Computed values

HSE06 hybrid DFT predicts that cubic CaAlF₆ (space group Fm3̄m, cubic) (+1.5% uniaxial deformation along [111], cell otherwise fixed) has a lowest ω_opt(Γ) (< 0 if imaginary) of 59.69 cm⁻¹.
rVV10 predicts that monoclinic GaBr₂ (gallium dibromide) (space group C2/m, monoclinic) (remark: doubtful: it relaxed to a cell whose proportions differ from the given one's by over 8%) has a lowest ω_opt(Γ) (< 0 if imaginary) of 30.57 cm⁻¹.
r2SCAN meta-GGA predicts that orthorhombic CaLaPd₆Au₄ (space group Immm, orthorhombic) has a Debye temperature from elastic wave velocities of 256.1 K.
r2SCAN meta-GGA gives monoclinic Hf₂ZrTi₃N₆ (space group C2/m, monoclinic) ([100] axis strained uniaxially by -0.8%) an a of 5.368 Å, a b-axis lattice constant of 9.388 Å, a lattice parameter c of 5.370 Å, a density of 8.802 g/cm³, a ⟨d_NN⟩ of 2.167 Å and a shortest Hf–X distance (X in the first shell) of 2.218 Å.
DFT (PBEsol) predicts that tetragonal LiMg₂GaS₄ (space group I4̄2m, tetragonal) (remark: without LO-TO splitting) has a top zone-centre optical mode of 353 cm⁻¹.
EV93 gives trigonal CoP₂O₆ (cobalt metaphosphate) (space group P3̄1m, trigonal) (with the lattice vectors of CoAs₂O₆) a magnetization M of 0.33 μ_B/atom.
mBEEF predicts that tetragonal Pb₅S₂Se₃ (space group I4/mmm, tetragonal) ((001)-plane biaxial strain: +3%, cell clamped out of plane) has a calculated E_g (direct) of 0.933 eV.
rVV10 predicts that monoclinic C₂H₃AgClN (space group P2₁/m, monoclinic) (remark: without LO-TO splitting) has a top zone-centre optical mode of 3021 cm⁻¹.